First-principles data

Crystal; Symmetry; Case; Method; Remark; Result
chalcopyrite CdGeP2; I-42d; P vacancy; DD-RSH-CAM; -; "charge-state transition level (+1/0) referenced to the VBM 0.54 eV; charge-state transition level (+1/0) under the CBM 1.17 eV; charge-state transition level (0/-1) referenced to the VBM 0.73 eV; charge-state transition level (0/-1) under the CBM 0.98 eV"
AlGaSb2; #122; O on the Sb site; r²SCAN+rVV10 with HSE06 band edges; further charges may be stable; "charge-state transition level (+1/-1) referenced to the VBM 0.49 eV; charge-state transition level (+1/-1) under the CBM 0.93 eV; charge-state transition level (-1/-2) referenced to the VBM 1.08 eV; charge-state transition level (-1/-2) under the CBM 0.33 eV; charge-state transition level (-2/-3) referenced to the VBM 1.33 eV; charge-state transition level (-2/-3) under the CBM 0.09 eV"
alpha-quartz silicon(IV) oxide; -; complex of a K interstitial and S on the O site; HSE; "S_O–K_i(+1) is lower with its parts further apart; the host may rearrange around S_O–K_i(-1)"; "charge-state transition level (+1/-1) referenced to the VBM 6.25 eV; charge-state transition level (+1/-1) under the CBM 1.53 eV"
CaSc2TiO6; R3; Zr on Sc's site, site 3a at 0 0 0.22; r²SCAN with HSE06 band edges; further charges may be stable; "charge-state transition level (+1/0) referenced to the VBM 4.13 eV; charge-state transition level (+1/0) under the CBM 1.08 eV"
InBiTeS2; #11; Te vacancy defect; HSE; further charges may be stable; "charge-state transition level (+2/0) referenced to the VBM 1.02 eV; charge-state transition level (+2/0) under the CBM 0.59 eV"
NaBa3TaO6; R-3c; Na on Ba's site; HSE; further charges may be stable; "charge-state transition level (+1/-1) referenced to the VBM 0.82 eV; charge-state transition level (+1/-1) under the CBM 4.10 eV"
hexagonal lanthanum sesquioxide; #164; complex of Zr on the La site and Y on the La site; PBE0; -; charge-state transition level (+1/-1) referenced to the VBM 5.16 eV
MoWS4; #35; native Mo interstitial; r²SCAN+rVV10 with HSE06 band edges; -; "charge-state transition level (+2/+1) referenced to the VBM 0.22 eV; charge-state transition level (+2/+1) under the CBM 1.31 eV; charge-state transition level (+1/0) referenced to the VBM 0.86 eV; charge-state transition level (+1/0) under the CBM 0.67 eV; charge-state transition level (0/-1) referenced to the VBM 1.31 eV; charge-state transition level (0/-1) under the CBM 0.22 eV"